Calculations on orthorhombic Ru₄NiPdAl₄ [Amm2] (-0.5% uniaxial deformation along [001]) with r2SCAN (remark: without LO-TO splitting) yield a highest optical phonon frequency at Γ of 368 cm⁻¹.
With HISS, we obtain for tetragonal BaAuZn₃ [I4mm] (remark: doubtful: it relaxed to a cell whose proportions differ from the given one's by over 8%; without LO-TO splitting) a highest optical phonon frequency at Γ of 148 cm⁻¹.